Calculated properties

A free-standing 2.4 nm thick (110) film of CoAl (Pm-3m) (12 atomic layers) was studied in RPBE on rescaled PBEsol geometries (remark: this method missed its lab check on elements' work functions), where its Φ equals 4.73 eV.

one Li atom on free-standing monolayer graphene with a single C vacancy at 6% biaxial stretching (as-landed position, N_sheet = 71 with PBC) was studied in r²SCAN+rVV10, where its φ on the metal-atom side equals 4.37 eV.

Within rev-vdW-DF2, surface-bound P(CH3)3 on the Al-terminated (001) plane of theta-phase CuAl2 (1.46 nm² surface supercell) is found to have a work function Φ at 0.7 nm⁻² of 3.23 eV, a mean net charge per adsorbate from Bader analysis, coverage 0.7 per nm² of -0.10 e, a work function Φ at 1.4 nm⁻² of 2.69 eV, a mean net charge per adsorbate from Bader analysis, coverage 1.4 per nm² of -0.13 e, a work function Φ at 2.1 nm⁻² of 2.32 eV and a mean net charge per adsorbate from Bader analysis, coverage 2.1 per nm² of -0.16 e.

Within RPBE//r²SCAN+rVV10, initially bare Ru(0001), after adsorbing 23.8 F per nm² (0.76 nm² cell) (remark: a rebuilt layer, which a real surface needn't reach; r2SCAN+rVV10 missed its lab check on level shifts) is found to have an electron work function of 7.32 eV and a work function change relative to the unmodified surface of 2.53 eV.